Simulation summary

crystal, symmetry, system, method, remark, E_vac − E_F [eV]
Au2BiIn2Sn, R3m, "(11-20)-oriented surface, 9.3 Å film", r2SCAN, -, 4.26
AlGeSc, -, "(100)-oriented slab, about 8 Å thick (on the ordered crystal's own axes), with Tl for the outermost Al", HSE06, -, 3.05
AlTaTiW, P4mm, "(110)-oriented surface, 9.2 Å film", r²SCAN+SOC, -, 4.87
Pd5Se2Sn, -, "neutral antisite selenium on the tin sublattice in a sheet, 32-atom cell", r²SCAN+D3(BJ), -, 4.92
Ag2AuPt, P-6m2, "(11-20)-oriented surface, 7.0 Å film", r2SCAN, -, 4.50
Zr3Fe2Rh, -, "(110) film, about 9 Å thick ({110} on the underlying cubic axes)", HSE06, doubtful, 4.00
Au4HfPd4, I4/mmm, "(110)-oriented surface, 12.2 Å film", r2SCAN, -, 4.81
LaMg3, P63/mmc, "(0001)-oriented surface, 5.2 Å film", r2SCAN, -, 3.34